- amorphous Ta2O5 bearing 4.7 OH groups per square nanometer, surface O atom (bonded to 2 Ta; 1.9 Å below the adsorbate-free surface's top heavy atom) beside the adsorbed product of the step O-H* + O-Ta(NMe2)4* → (O)2Ta(NMe2)3* + HNMe2 (earlier: Ta(NMe2)5 binds at O-H and loses NMe2 as HNMe2), coverage 0.79 per nm²: r2SCAN ΔSCF on r2SCAN+rVV10 geometries (remark: its lab check passed, but had no case like this; one small patch, and a learned potential made the glass; the surface is metastable, as it has a lower form; the product may have lower forms) O 1s binding energy (referenced to the vacuum level of the adsorbate-free surface, calibrated to one measured line) 535.02 eV, EB(O 1s) − EB(substrate O 1s) -0.21 eV, initial-state contribution to the O 1s core-level shift relative to the substrate peak -0.22 eV, final-state term of ΔEB(O 1s) relative to the substrate peak 0.01 eV
- hydroxylated monoclinic ZrO2(-111), with 4.5 bridging OH per nm², surface O atom (bonded to H and Zr; 0.4 Å above the adsorbate-free surface's top heavy atom) beside intact adsorbed SiMe3(OMe), coverage 0.75 per nm²: r2SCAN ΔSCF on r2SCAN+rVV10 geometries (remark: its lab check passed, but had no case like this; a bond of the surface opens) O 1s binding energy (referenced to the vacuum level of the adsorbate-free surface, calibrated to one measured line) 535.34 eV, EB(O 1s) − EB(substrate O 1s) 0.68 eV, initial-state contribution to the O 1s core-level shift relative to the substrate peak -0.35 eV, final-state term of ΔEB(O 1s) relative to the substrate peak 1.03 eV
- bare Mo(110), O atom (bonded to H and Si, and to Mo of the surface) of intact adsorbed SiMe3(OH), coverage 0.89 per nm²: PBEsol ΔSCF on r2SCAN+rVV10 geometries (remark: its lab check passed, but had no case like this) O 1s BE (vs. EF, one-point calibration to experiment) 532.74 eV
- hydroxylated wurtzite ZnO(0001) surface with 5.6 OH per nm² in bridge sites, surface O atom (bonded to H and 2 Zn; 0.2 Å above the adsorbate-free surface's top heavy atom; one of 2 alike) beside the adsorbed product of the step O-H* + AlMe2(OiPr) → O-AlMe(OiPr)* + CH4, coverage 0.92 per nm²: PBEsol ΔSCF on r2SCAN+rVV10 geometries (remark: its lab check passed, but had no case like this; the slab has an unscreened polarization field; the slab's own field lowers the top's lines by roughly 0.2 eV against the substrate's; the product may have lower forms) O 1s binding energy (referenced to the vacuum level of the adsorbate-free surface, calibrated to one measured line) 534.32 eV, EB(O 1s) − EB(substrate O 1s) 0.80 eV
- hydroxylated monoclinic HfO2(-111) surface (2.3 terminal OH/nm², 2.3 bridging OH/nm²), surface O atom (bonded to H and Hf, and to S of the adsorbate; accepting an H bond from O; 0.1 Å above the adsorbate-free surface's top heavy atom) beside intact adsorbed SF4, coverage 0.76 per nm²: r2SCAN ΔSCF on r2SCAN+rVV10 geometries (remark: its lab check passed, but had no case like this; partly dissociated, with a bond stretched by over 18%; at best metastable, as a reacted form is lower) O 1s binding energy (referenced to the vacuum level of the adsorbate-free surface, calibrated to one measured line) 537.22 eV, EB(O 1s) − EB(substrate O 1s) 2.02 eV, initial-state contribution to the O 1s core-level shift relative to the substrate peak 1.26 eV, final-state term of ΔEB(O 1s) relative to the substrate peak 0.76 eV
- amorphous Al2O3 bearing 7.2 OH groups per square nanometer, O atom (bonded to C and Hf; O-C 1.43 Å, O-Hf 1.97 Å; one of 2 alike) of intact adsorbed Hf(OtBu)4, coverage 0.45 per nm²: PBEsol ΔSCF on r2SCAN+rVV10 geometries (remark: its lab check passed, but had no case like this; one small patch, and a learned potential made the glass; the surface is metastable, as it has a lower form; partly dissociated, with a bond stretched by over 18%; a bond of the surface opens) O 1s binding energy (referenced to the vacuum level of the adsorbate-free surface, calibrated to one measured line) 535.54 eV, EB(O 1s) − EB(substrate O 1s) -0.51 eV
- W(110)/m-HfO2(010)/W(110) stack with 5.6 extra O atoms per nm², O atom (bonded to 2 W at 2.04 to 2.11 Å and 1 Hf at 2.05 Å; 3.6 Å from the defect's centre; 1.6 Å into the monoclinic HfO2(010) from the electrode's outer plane) at H on O's site (1.8 Å into the monoclinic HfO2(010) from the electrode's outer plane) in a stack: PBEsol ΔSCF on r2SCAN geometries (remark: atoms' shifts narrowly missed their lab check; one small model of the interface; includes a wider rearrangement of the stack; the oxide's binding energies are probably too high) O 1s core-electron binding energy (CEBE) from the Fermi level, with one-line calibration to experiment 530.56 eV
- GaN(0001), with OH on three in four of the top Ga atoms and H2O on the rest, surface O atom (bonded to 2 H and Ga; donating 2 H bonds to O; level with the adsorbate-free surface's top heavy atom) beside reacted hexafluoroacetylacetone (enol) (split into C5HF6O2 (with no bond to the surface) and H (on O)), coverage 0.95 per nm²: HSE06 ΔSCF on r2SCAN+rVV10 geometries (remark: its lab check passed, but had no case like this; the slab has an unscreened polarization field; the surface is metastable, as it has a lower form; the slab's own field lowers the top's lines by roughly 0.2 eV against the substrate's; other products may be lower) O 1s binding energy (referenced to the vacuum level of the adsorbate-free surface, calibrated to one measured line) 537.57 eV
- α-cristobalite SiO2(101) with 4.9 single silanols per nm², O atom (in C4H12NO3Si; bonded to H and O; accepting an H bond from O, donating an H bond to O) of the adsorbed product of the step O-SiH2(NHtBu)* + O3 → O-SiH(NHtBu)(OOOH)* (earlier: SiH2(NHtBu)2 binds at O-H and loses NHtBu as tBuNH2), coverage 0.61 per nm²: PBEsol ΔSCF on r2SCAN+rVV10 geometries (remark: its lab check passed, but had no case like this; the product may have lower forms; less sure, as electrons probably drifted into a level that the hole pulls down) O 1s binding energy (referenced to the vacuum level of the adsorbate-free surface, calibrated to one measured line) 539.43 eV, EB(O 1s) − EB(substrate O 1s) 1.48 eV
- Co(0001) (clean surface), O atom (bonded to C, and to 3 Co of the surface) of intact adsorbed butanal, coverage 1.19 per nm²: PBEsol ΔSCF on r2SCAN+rVV10 geometries (remark: its lab check passed, but had no case like this) O 1s BE (vs. EF, one-point calibration to experiment) 531.61 eV
- hydrogen-free diamond(100) (2×1) symmetric-dimer surface, O atom (bonded to H and C; donating an H bond to O) of intact adsorbed acetylacetone (enol), coverage 0.99 per nm²: HSE06 ΔSCF on r2SCAN+rVV10 geometries (remark: at best metastable, as a reacted form is lower) O 1s binding energy (referenced to the vacuum level of the adsorbate-free surface, calibrated to one measured line) 537.38 eV
- MgO(111) (hydroxylated, bridging OH: 13.1 nm⁻²), O atom (in C5H5MgO3; bonded to 2 O) of the adsorbed product of the step O-Mg(C5H5)* + O3 → O-Mg(C5H5O3)* (earlier: MgCp2 binds at O-H and loses Cp as CpH), coverage 1.09 per nm²: PBEsol ΔSCF on r2SCAN+rVV10 geometries (remark: its lab check passed, but had no case like this; the product may have lower forms; less sure, as electrons probably drifted into a level that the hole pulls down) O 1s binding energy (referenced to the vacuum level of the adsorbate-free surface, calibrated to one measured line) 537.01 eV, EB(O 1s) − EB(substrate O 1s) 4.65 eV